When Ga$_3$Sc$_4$N$_7$ [C2/m, #12] is calculated with PET-OMat-S (machine-learned potential), the arithmetic mean of the Voigt and Reuss shear moduli is 113.6 GPa, the VRH-averaged elastic modulus E is 283.3 GPa, the polycrystalline Poisson's ratio ν (Hill average) is 0.247, the longitudinal sound speed in the polycrystalline material is 7.971 km s⁻¹, the polycrystalline shear wave velocity is 4.622 km s⁻¹ and the Debye characteristic temperature from elastic data is 689.5 K.

We ran SevenNet-l3i5 (machine-learned potential) on ScLaSi$_2$O$_7$ [C2, #5] and found that its arithmetic mean of the Voigt and Reuss shear moduli is 55.52 GPa, its VRH-averaged elastic modulus E is 146.0 GPa, its polycrystalline Poisson's ratio ν (Hill average) is 0.315, its longitudinal sound speed in the polycrystalline material is 7.117 km s⁻¹, its polycrystalline shear wave velocity is 3.697 km s⁻¹ and its Debye characteristic temperature from elastic data is 522.8 K.

When PbGeC$_2$ [P3m1, #156] (keeping the PbSiC$_2$ lattice) is calculated with PET-MAD-S 1.6 (machine-learned potential), the arithmetic mean of the Voigt and Reuss shear moduli is 91.63 GPa, the VRH-averaged elastic modulus E is 234.4 GPa, the elastic constant C$_{11}$ is 304.2 GPa, the elastic constant C$_{12}$ is 115.1 GPa, the elastic constant C$_{13}$ is 92.70 GPa and the elastic constant C$_{33}$ is 384.9 GPa.

When B4 magnesium sulfide is calculated with PBE, the arithmetic mean of the Voigt and Reuss shear moduli is 19.56 GPa, the VRH-averaged elastic modulus E is 52.54 GPa, the elastic constant C$_{11}$ is 84.67 GPa, the elastic constant C$_{12}$ is 46.39 GPa and the elastic constant C$_{13}$ is 39.89 GPa.

When Sn$_2$CS [P6$_3$/mmc, #194] is calculated with PET-OMAD-S (machine-learned potential), the arithmetic mean of the Voigt and Reuss shear moduli is 50.67 GPa, the VRH-averaged elastic modulus E is 128.3 GPa, the elastic constant C$_{11}$ is 147.5 GPa, the elastic constant C$_{12}$ is 55.65 GPa, the elastic constant C$_{13}$ is 53.95 GPa and the elastic constant C$_{33}$ is 209.8 GPa.

When ScInAlN3 [P3m1] is calculated with PET-MAD-S 1.6 (machine-learned potential), the arithmetic mean of the Voigt and Reuss shear moduli is 134.1 GPa, the VRH-averaged elastic modulus E is 333.6 GPa, the elastic constant C$_{11}$ is 418.1 GPa, the elastic constant C$_{12}$ is 138.9 GPa, the elastic constant C$_{13}$ is 94.93 GPa and the elastic constant C$_{33}$ is 461.4 GPa.

When CsCl-type TlI [Pm-3m] is calculated with rev-vdW-DF2, the arithmetic mean of the Voigt and Reuss shear moduli is 9.52 GPa, the VRH-averaged elastic modulus E is 24.75 GPa, the structural energy difference relative to the Cmcm form is 10.52 meV/atom, the polycrystalline Poisson's ratio ν (Hill average) is 0.300 and the longitudinal sound speed in the polycrystalline material is 2.123 km s⁻¹.

We ran PBEsol on AlBNP [P3m1, #156] and found that its arithmetic mean of the Voigt and Reuss shear moduli is 114.8 GPa, its VRH-averaged elastic modulus E is 281.4 GPa, its elastic constant C$_{11}$ is 369.5 GPa, its elastic constant C$_{12}$ is 85.23 GPa and its elastic constant C$_{13}$ is 60.30 GPa.

We ran Stillinger-Weber (force field) on Cd$_3$STe$_2$ [P3m1, #156] and found that its arithmetic mean of the Voigt and Reuss shear moduli is 24.13 GPa, its VRH-averaged elastic modulus E is 61.92 GPa, its elastic constant C$_{11}$ is 81.07 GPa, its elastic constant C$_{12}$ is 31.57 GPa, its elastic constant C$_{13}$ is 29.01 GPa and its elastic constant C$_{33}$ is 86.99 GPa.

We ran PBEsol on ordered SnS$_{0.5}$Se$_{0.5}$ [P4/mmm, #123] (keeping the Cd$_2$SSe lattice) and found that its arithmetic mean of the Voigt and Reuss shear moduli is 27.13 GPa, its VRH-averaged elastic modulus E is 75.34 GPa, its elastic constant C$_{11}$ is 154.8 GPa, its elastic constant C$_{12}$ is 152.3 GPa, its elastic constant C$_{13}$ is 29.67 GPa and its elastic constant C$_{33}$ is 280.3 GPa.

We ran MACE-MPA-0 (machine-learned potential) on SnTaBa$_2$O$_6$ [P4/mmm, #123] and found that its arithmetic mean of the Voigt and Reuss shear moduli is 71.52 GPa, its VRH-averaged elastic modulus E is 173.1 GPa, its elastic constant C$_{11}$ is 222.8 GPa, its elastic constant C$_{12}$ is 56.97 GPa, its elastic constant C$_{13}$ is 46.64 GPa and its elastic constant C$_{33}$ is 161.2 GPa.

When GaIn$_2$PAs$_2$ [Imm2, #44] is calculated with SevenNet-0 (machine-learned potential), the arithmetic mean of the Voigt and Reuss shear moduli is 22.46 GPa and the VRH-averaged elastic modulus E is 58.91 GPa.

We ran LDA on NiScP [F$\bar{4}$3m, #216] and found that its arithmetic mean of the Voigt and Reuss shear moduli is 86.37 GPa, its VRH-averaged elastic modulus E is 219.4 GPa, its elastic constant C$_{11}$ is 266.0 GPa, its elastic constant C$_{12}$ is 105.8 GPa and its elastic constant C$_{44}$ is 90.83 GPa.

When Ni$_5$Co$_2$ [Immm, #71] is calculated with PET-OMat-S (machine-learned potential), the arithmetic mean of the Voigt and Reuss shear moduli is 96.26 GPa, the VRH-averaged elastic modulus E is 247.3 GPa, the polycrystalline Poisson's ratio ν (Hill average) is 0.284, the longitudinal sound speed in the polycrystalline material is 5.939 km s⁻¹, the polycrystalline shear wave velocity is 3.260 km s⁻¹ and the Debye characteristic temperature from elastic data is 489.9 K.

When CoCu2Al [R3m] is calculated with PET-OMat-S (machine-learned potential), the arithmetic mean of the Voigt and Reuss shear moduli is 50.52 GPa, the VRH-averaged elastic modulus E is 134.8 GPa, the elastic constant C$_{11}$ is 213.3 GPa, the elastic constant C$_{12}$ is 100.7 GPa, the elastic constant C$_{13}$ is 84.53 GPa and the elastic constant C$_{33}$ is 251.9 GPa.

When AlGa$_3$In$_4$N$_8$ [Pm, #6] is calculated with GFN1-xTB (tight binding), the arithmetic mean of the Voigt and Reuss shear moduli is 37.08 GPa and the VRH-averaged elastic modulus E is 97.37 GPa.

When Cd5HgSTe5 [Cm] is calculated with PET-OMat-S (machine-learned potential), the arithmetic mean of the Voigt and Reuss shear moduli is 13.12 GPa, the VRH-averaged elastic modulus E is 35.13 GPa, the polycrystalline Poisson's ratio ν (Hill average) is 0.339, the longitudinal sound speed in the polycrystalline material is 3.064 km s⁻¹, the polycrystalline shear wave velocity is 1.512 km s⁻¹ and the Debye characteristic temperature from elastic data is 155.2 K.

As measured, C (diamond, Fd-3m) has a shear modulus of 535 GPa (Voigt-Reuss-Hill average) and a Young's modulus of 1200 GPa (natural diamond). We ran LDA on rhombohedral graphite (carbon) [R$\bar{3}$m, #166] (R$\bar{3}$m (form 1) before relaxation) and found that its arithmetic mean of the Voigt and Reuss shear moduli is 123.8 GPa, its VRH-averaged elastic modulus E is 300.1 GPa, its elastic constant C$_{11}$ is 1138 GPa, its elastic constant C$_{12}$ is 224.7 GPa, its elastic constant C$_{13}$ is -3.31 GPa and its elastic constant C$_{33}$ is 43.76 GPa.

We ran PBEsol on CuY$_2$CsS$_4$ [Cmcm, #63] and found that its arithmetic mean of the Voigt and Reuss shear moduli is 33.76 GPa and its VRH-averaged elastic modulus E is 85.16 GPa.

When TiHfTa$_2$O$_8$ [Immm, #71] is calculated with MACE-MPA-0 (machine-learned potential), the arithmetic mean of the Voigt and Reuss shear moduli is 76.66 GPa and the VRH-averaged elastic modulus E is 204.2 GPa.

We ran Stillinger-Weber (force field) on ordered Hg$_{0.5}$Zn$_{0.5}$Se [P3m1, #156] and found that its arithmetic mean of the Voigt and Reuss shear moduli is 22.51 GPa, its VRH-averaged elastic modulus E is 59.89 GPa, its elastic constant C$_{11}$ is 100.4 GPa, its elastic constant C$_{12}$ is 47.17 GPa, its elastic constant C$_{13}$ is 38.56 GPa and its elastic constant C$_{33}$ is 84.50 GPa.

We ran PET-OMat-S (machine-learned potential) on NiRu$_2$ [P$\bar{6}$2m, #189] and found that its arithmetic mean of the Voigt and Reuss shear moduli is 117.1 GPa, its VRH-averaged elastic modulus E is 305.1 GPa, its elastic constant C$_{11}$ is 419.2 GPa, its elastic constant C$_{12}$ is 171.8 GPa, its elastic constant C$_{13}$ is 173.4 GPa and its elastic constant C$_{33}$ is 449.8 GPa.

We ran PET-MAD-S 1.6 (machine-learned potential) on Cu3Au-type Ir$_3$Ta and found that its arithmetic mean of the Voigt and Reuss shear moduli is 208.9 GPa, its VRH-averaged elastic modulus E is 499.3 GPa, its elastic constant C$_{11}$ is 498.2 GPa, its elastic constant C$_{12}$ is 160.4 GPa, its elastic constant C$_{44}$ is 240.7 GPa and its polycrystalline Poisson's ratio ν (Hill average) is 0.195.

When ordered Cd$_{0.5}$Zn$_{0.5}$Te [P3m1, #156] is calculated with PET-OMAD-S (machine-learned potential), the arithmetic mean of the Voigt and Reuss shear moduli is 17.28 GPa, the VRH-averaged elastic modulus E is 45.71 GPa, the elastic constant C$_{11}$ is 64.65 GPa, the elastic constant C$_{12}$ is 33.47 GPa, the elastic constant C$_{13}$ is 26.62 GPa and the elastic constant C$_{33}$ is 85.18 GPa.